Simulation summary

baddeleyite-type HfO2, C–Nb complex (C_O–Nb_Hf), charge +3, on the O site with 3 Hf at 2.04 to 2.14 Å, atom: O with 1 C at 1.50 Å, 1 Nb at 2.12 Å and 2 Hf at 2.33 to 2.51 Å, 1.5 Å from the defect
functional: r2SCAN
ground-state Bader charge of O: -1.17 e
change in O Bader charge relative to the perfect crystal: 0.12 e

hydroxyl-covered (0001) face of alpha-Al2O3 bearing 15.3 bridged OH groups per square nanometre, surface O atom (bonded to H and 2 Al, and to In of the adsorbate; donating 2 H bonds to O; level with the adsorbate-free surface's top heavy atom; one of 3 alike) beside intact adsorbed InI3, coverage 0.73 × 10¹⁴ cm⁻²
functional: r2SCAN on r2SCAN+rVV10 geometries
ground-state Bader charge of O: -1.49 e
O Bader charge (core-hole state, incl. hole charge): -0.93 e
difference between the highest and lowest initial-state O 1s shifts of like atoms: 0.13 eV

monoclinic ZrO2 in P21/c, F on O's site next to Mg on Zr's site, charge -1, on the O site with 3 Zr at 2.05 to 2.16 Å
functional: r2SCAN
O Bader charge (mean of 2 atoms, 2.2 Å from defect centre): -1.32 e
net atomic charge from Bader analysis for one O atom 2.3 Å from the center of the defect: -1.34 e
net atomic charge from Bader analysis for one O atom 2.6 Å from the center of the defect: -1.38 e
net atomic charge from Bader analysis for one O atom 2.7 Å from the center of the defect: -1.38 e
net atomic charge from Bader analysis for one Zr atom 2.9 Å from the center of the defect: 2.66 e
net atomic charge from Bader analysis for one Zr atom 3.1 Å from the center of the defect: 2.66 e